Calculated properties

| Compound | Space group | Case | Method | Result |
|---|---|---|---|---|
| NaCuAs | P6<sub>3</sub>/mmc | Ti dopant on a Na site, 1 out of 8 | r²SCAN | a-axis lattice constant 4.021 Å; cell length c 8.132 Å; average distance from the impurity site to the 12 nearest atoms 2.936 Å; atomic volume change ΔΩ/Ω<sub>0</sub> -6.898 % |
| GaAlSb<sub>2</sub> | P3m1 | Mg dopant on an Al site (site 1 of 3), 1 out of 12 | GGA-PBEsol | a-axis lattice constant 4.343 Å; cell length c 21.29 Å; average distance from the impurity site to the 4 nearest atoms 2.733 Å; atomic volume change ΔΩ/Ω<sub>0</sub> 0.500 % |